DFT results

We ran G0W0 from r2SCAN + r2SCAN relaxation energies on a sulfur atom occupying a fluorine lattice site (SF) in alpha-CaF2 (remark: a charge may not be stable; the host's gap may be too narrow; not converged with the cell's size; not checked against measurements) and found that its transition level above valence band (+2/+1) is 3.79 eV.
When Al on Si's site in HfSiO4 (I41/amd) is calculated with DD-RSH-CAM (remark: a lower state may be missing; this method missed its lab check), the transition level above valence band (0/-1) is 1.96 eV and the transition level below conduction band (0/-1) is 6.90 eV.
When Pt on Ga's site in InGaZnO4 (P2/m) (with its cations ordered, net spin 0 μB at charge +1 and 1 μB at charge 0) is calculated with HSE06, the transition level above valence band (+1/0) is 1.33 eV and the transition level below conduction band (+1/0) is 1.69 eV.
When a missing silicon atom (VSi) in sinoite (Si2N2O) (total spin moment of 0 μB in the 0 charge state and 1 μB in the -1 charge state, with a metastable structure in the 0 charge state) is calculated with HSE06 (remark: one charge is never the lowest (negative U)), the transition level above valence band (0/-1) is 0.98 eV and the transition level below conduction band (0/-1) is 5.62 eV.